{"formula": "KFeMoO5", "sg": "Ima2", "xc": "r²SCAN+U", "magnetic moment [Bohr magnetons per atom]": 0.00}
{"formula": "Cu5S4Sb", "sg": "Cmc21", "xc": "r²SCAN+rVV10", "magnetic moment [Bohr magnetons per atom]": 0.00}